Computed values

Calculations on a surface Mo atom (bonded to 10 Mo, and to P of the adsorbate; 0.1 Å above the adsorbate-free surface's top heavy atom) beside reacted PH3 (split into P (on Mo) and 3 × H (on Mo)) on bare Mo(110) slab (surface coverage 0.89 nm⁻²) with r2SCAN ΔSCF on r2SCAN+rVV10 geometries (remark: its lab check passed, but had no case like this; other products may be lower) yield a binding energy of the Mo 3d5/2 photoemission line (zero at the Fermi level, calibrated using one measured line) of 227.80 eV, a Mo 3d5/2 relative binding energy (substrate line set to zero) of -0.10 eV, an initial-state contribution to the Mo 3d5/2 core-level shift relative to the substrate peak of 0.04 eV and a Mo 3d5/2 core-level shift from the substrate line (final-state part only) of -0.14 eV.